Computed values

| formula | case | method | remark | result |
|---|---|---|---|---|
| Se vacancy with added O close to the interface between amorphous Al$_2$O$_3$ and the underlying monolayer WSe$_2$ | defect depth 1.6 Å from interface 1, host monolayer WSe$_2$ | TASK | one site in one model; one charge is only metastable; includes a wider rearrangement of the stack; an unsure charge correction; the same calculation in HSE06 missed its lab check | 0/-2 transition energy above the valence-band top of single-layer WSe$_2$ 1.82 eV; -2/-3 transition energy above the valence-band top of single-layer WSe$_2$ 1.83 eV |
| an O vacancy near the interface of amorphous HfO2 on monolayer WSe2 | 2.0 Å into the amorphous HfO2 from interface 1, at a site bonded to 3 Hf | HISS | one site in one model; a metastable level in HSE06; the same calculation in HSE06 missed its lab check | +1/0 transition energy above the valence-band top of single-layer WSe$_2$ 1.72 eV |